Computed values

* pristine W(110), surface W atom (bonded to H and 10 W, and to Si of the adsorbate; level with the adsorbate-free surface's top heavy atom) beside reacted SiH2I2 (split into SiH2 (on W) and 2 × I (on W)), coverage 0.88 × 10¹⁴ cm⁻²: r2SCAN+rVV10 (remark: other products may be lower) bond length W-H 1.83 Å, shortest bond length W-W 2.70 Å, longest bond length W-W 3.27 Å, bond length W-Si (to the adsorbate) 2.45 Å